According to DFT-PBEsol, substitutional Ga on the Au site (GaAu) in tetragonal AuBa2La (space group #99) (1/8 substitution) has a substitution energy E_sub of 0.50 eV. At the DFT-HSE06 level, substitutional Sc on the In site (ScIn) in NaCl-type AsIn (1/16 substitution) (remark: doubtful: it includes the strain energy of another functional's geometry) shows a substitution energy E_sub of -2.36 eV. At the SevenNet-l3i5 (machine-learned potential) level, substitutional Ag on the Pt site (AgPt) in rhombohedral AuMg4PdPt2 (space group #166) (1/8 substitution) shows a substitution energy E_sub of 1.23 eV. At the WC level, substitutional Sc on the Mg site (ScMg) in cubic F6MgNaRb2 (space group #225) (1/4 substitution) (remark: doubtful: it includes the strain energy of another functional's geometry) shows a substitution energy E_sub of -6.20 eV. According to vdW-DF-C09, substitutional Cu on the Cr site (CuCr) in tetragonal BaCrS2 (space group #129) (1/8 substitution) (remark: doubtful: it includes the strain energy of another functional's geometry) has a substitution energy E_sub of -0.07 eV. At the DFT-HSE06 level, substitutional Pd on the Au site (PdAu) in orthorhombic Ag2Au (space group #70) (1/8 substitution) shows a substitution energy E_sub of -0.23 eV. According to DFT-HSE06, substitutional Au on the Mg site (AuMg) in MgO (1/16 substitution) (remark: doubtful: it includes the strain energy of another functional's geometry) has a substitution energy E_sub of 8.31 eV. According to SevenNet-l3i5 (machine-learned potential), substitutional S on the O site (SO) in anti-CdI2-type OTi2 (1/9 substitution) has a substitution energy E_sub of 3.36 eV. According to DFT-HSE06, substitutional In on the Sn site (InSn) in orthorhombic Ir2LaSbSn (space group #67) (1/6 substitution) has a substitution energy E_sub of 0.39 eV. At the PET-OMAD-S (machine-learned potential) level, substitutional Hf on the Zr site (HfZr) (next to 12 Cr and 4 Zr) in trigonal AlCr8Zr3 (space group #156) (1/9 substitution) shows a substitution energy E_sub of -0.19 eV. At the PET-OMat-S (machine-learned potential) level, substitutional Pb on the In site (PbIn) in rhombohedral InS2Sc (space group #166) (1/7 substitution) shows a substitution energy E_sub of 0.47 eV. At the PET-OMAD-S (machine-learned potential) level, substitutional Mg on the Nb site (MgNb) in A15 Nb3Si (space group #223) (1/24 substitution) shows a substitution energy E_sub of 1.09 eV. According to DFT-PBEsol, substitutional Ga on the Al site (GaAl) in tetragonal AgAlTe2 (space group #122) (1/8 substitution) has a substitution energy E_sub of 0.29 eV. According to DFT-PBEsol, substitutional Mg on the Sc site (MgSc) (site 2 of 3) in tetragonal LaSc3Zn4 (space group #123) (1/12 substitution) has a substitution energy E_sub of 0.21 eV. According to DFT-r2SCAN, substitutional In on the Cu site (InCu) in chalcostibite CuS2Sb (1/8 substitution) has a substitution energy E_sub of 1.34 eV. At the DFT-PBEsol level, substitutional Zr on the Ta site (ZrTa) in cubic Fe4ScTa (space group #216) (1/4 substitution) shows a substitution energy E_sub of -0.40 eV. At the PET-OMAD-S+D3(BJ) (machine-learned potential) level, substitutional Sb on the As site (SbAs) in monoclinic ordered BeSiP1.5As0.5 (space group #5) (1/6 substitution) shows a substitution energy E_sub of 0.91 eV. According to DFT-HSE06, Ge substituting for P (site 1 of 2) in BaCoP2O7 (space group P-1) (1 in 12) (remark: doubtful: it includes the strain energy of another functional's geometry) has a substitution energy E_sub of 4.98 eV. According to BEEF-vdW, Cl substituting for S (site 2 of 2) in In5GaSe4S2 (space group P3m1) (1 in 6) (remark: doubtful: it includes the strain energy of another functional's geometry) has a substitution energy E_sub of 0.64 eV. At the r2SCAN+SOC level, As substituting for Ge (next to 2 Ge and 2 Sn) in SnGe (space group Cm) (1 in 18) (remark: doubtful: it includes the strain energy of another functional's geometry) shows a substitution energy E_sub of 0.20 eV. At the r2SCAN+D3(BJ) level, substitutional Br on the Se site (BrSe) (next to 3 W) in rhombohedral S2Se2TaW (space group #160) (1/8 substitution) shows a substitution energy E_sub of 0.84 eV. At the DFT-r2SCAN level, Bi substituting for Mg in chalcopyrite MgSiAs2 (space group I-42d) (1 in 16) shows a substitution energy E_sub of 3.21 eV. According to BEEF-vdW, P substituting for Se in Cu2PdGeSe4 (space group I-42m) (1 in 16) (remark: doubtful: it includes the strain energy of another functional's geometry) has a substitution energy E_sub of 0.42 eV. At the optPBE-vdW level, substitutional Sn on the Sb site (SnSb) (next to 1 Al and 3 In) in triclinic AlAs4In5Sb2 (space group #1) (1/4 substitution) (remark: doubtful: it includes the strain energy of another functional's geometry) shows a substitution energy E_sub of 0.74 eV.